magnesium zinc telluride Mg2Zn3Te5 (I-4m2, #119) | HSE06 | mean atomic volume 30.9 Å³ per atom